First-principles data

reaction VOF2(g) → VOF(g) + F(g) by B2GP-PLYP-D3(BJ)//ωB97X-D3(BJ) (remark: not checked against measurements) → bond dissociation energy (BDE) at 0 K 5.73 eV
the gas-phase reaction Be(NMe2)2 → BeH(NMe2) + MeN=CH2 by ωB97M(2)//PBE0-D3(BJ) (remark: not checked against measurements; the saddle lies below the separated products) → enthalpy of activation, ΔH‡, at T = 298 K for one step 170.9 kJ/mol